DFT results

Formula & Symmetry & Theory & Formation energy from the elements [eV per atom] \\
\hline
FeLaGe₃ & I4mm & r²SCAN & -0.45 \\